DFT results

r2SCAN gives the (0001) facet of YHf6N9 in R-3, no. 148 (remark: may be polar) a surface energy of 2.06 J/m².
HSE06 predicts that (COS)(CO2)5 in P21 has a calculated band gap of 6.32 eV.